Calculated properties

r²SCAN gives ordered VNbMo$_{0.5}$W$_{0.5}$P$_3$ (R3) a theoretical density of 7.136 g/cm³, an avg. NN distance r$_{NN}$ of 2.446 Å, an a of 5.616 Å, a unit-cell edge length c of 19.25 Å, an average distance from Mo to its 6 nearest neighbors of 2.468 Å and an average distance from W to its 6 nearest neighbors of 2.467 Å. HSE12s gives CrMoN (P4/nmm) (remark: without LO-TO splitting) a highest optical phonon frequency at Γ of 591 cm^-1.